Computed values

Pb2PaCl8 in C2/m by r²SCAN+rVV10 shifted to the HSE06 gap → onset of direct absorption at 1 per μm 4.28 eV, computed onset above band gap 1.32 eV, onset of direct absorption at 10 per μm 5.89 eV, direct absorption at 589 nm 0.00 per μm, efficiency of an ideal solar cell 0.5 μm thick by direct absorption 0.5 %
C12H16BrFN2Pd in P-1 by r²SCAN+rVV10 shifted to the HSE06 gap → onset of direct absorption at 1 per μm 4.57 eV, computed onset above band gap 0.15 eV, onset of direct absorption at 10 per μm 4.76 eV, direct absorption at 589 nm 0.00 per μm, efficiency of an ideal solar cell 0.5 μm thick by direct absorption 0.0 %
C9H14Cl2OTi in No. 4 by r²SCAN+rVV10 shifted to the HSE06 gap → onset of direct absorption at 1 per μm 3.99 eV, computed onset above band gap 0.06 eV, onset of direct absorption at 10 per μm 4.72 eV, direct absorption at 589 nm 0.00 per μm, efficiency of an ideal solar cell 0.5 μm thick by direct absorption 0.0 %
SmKP2S7 in No. 14 by r²SCAN shifted to the HSE06 gap (remark: 4f levels left out) → onset of direct absorption at 1 per μm 3.85 eV, computed onset above band gap 0.10 eV, onset of direct absorption at 10 per μm 4.21 eV, direct absorption at 589 nm 0.00 per μm, efficiency of an ideal solar cell 0.5 μm thick by direct absorption 0.2 %